[ωB97X-D3(BJ)] gaseous Y(NH2)(NMe2)2, name: amidobis(dimethylamido)yttrium: stockholder (Hirshfeld) charge on Y = 0.84 e, Hirshfeld fragment charge of the amide (NH2) ligand = -0.31 e, charge per NMe2 ligand (Hirshfeld) = -0.26 e
[ωB97X-D3(BJ)] gaseous YCl3(thf)⁺, doublet, cation of: trichloro(tetrahydrofuran)yttrium: stockholder (Hirshfeld) charge on Y = 0.84 e, minimum Hirshfeld atomic charge q(Cl) = -0.23 e, most positive Cl net atomic charge by Hirshfeld partitioning = -0.02 e, Hirshfeld partial charge on the C4H8O ligand = 0.44 e, unpaired spin population on yttrium from Hirshfeld analysis = 0.01, least positive Hirshfeld spin population of any chlorine atom = 0.00